{"compound": "reaction Ir(C2H4)2Cp(g) + 37/4 O2(g) → Ir(s) + C2H4(g) + 7 CO2(g) + 9/2 H2O(g)", "method": "CCSD(T) with measured sublimation enthalpies", "enthalpy change of the reaction at 298 K [eV]": -41.78}
{"compound": "(0001) face of beta-Si₃N₄ carrying 6.0 NH₂ sites and 6.0 NH sites per nm²", "system": "band of the rock of NH2 bonded to Si (5 modes per cell) at the reacting site before the step N-H* + Hf(NMe2)4 → N-Hf(NMe2)3* + HNMe2, cell area 1.5 nm²", "method": "r2SCAN+rVV10", "remark": "such values missed their lab check in r2SCAN+rVV10", "lowest harmonic frequency in the band [1/cm]": 852, "upper end of the band's harmonic frequency range [1/cm]": 909, "harmonic vibrational frequency for an electric field normal to the surface [1/cm]": 873, "band position (harmonic, electric vector parallel to the surface) [1/cm]": 868}
{"compound": "nitrided SiO₂ layer on (112̄0)-oriented 4H-SiC", "system": "Si dangling bond (backed by two C and one N) (charge +1; 0.9 Å into the 4H-SiC from the interface; nearest its centre are Si at 0.0 Å, N at 1.7 Å and C at 1.8 Å) in a stack", "method": "PBEsol on HSE06 geometries", "remark": "atoms' shifts narrowly missed their lab check; one small model of the interface", "initial-state Si 2p binding energy shift due to the defect, for a single atom 0.0 Å from the defect centre [eV]": 1.73, "initial-state N 1s binding energy shift due to the defect, for a single atom 1.7 Å from the defect centre [eV]": 1.14, "mean defect-induced chemical shift of the carbon 1s binding energy (initial state, 2 atoms at 1.8 Å from the defect centre) [eV]": 1.10, "mean defect-induced chemical shift of the silicon 2p binding energy (initial state, 2 atoms at 2.8 Å from the defect centre) [eV]": 0.73, "initial-state Si 2p binding energy shift due to the defect, for a single atom 2.9 Å from the defect centre [eV]": 0.75, "defect-induced initial-state Si 2p binding-energy shift averaged over 3 atoms 3.1 Å from the defect center (lower-valued of 2 site types at that distance) [eV]": 0.54}
{"compound": "TiBr + Cl⁻ channel of DEA to gaseous TiClBr", "method": "r2SCAN-D4//ωB97X-D3(BJ)", "remark": "not checked against measurements", "thermodynamic energy threshold E_thr at 0 K [eV]": 1.41}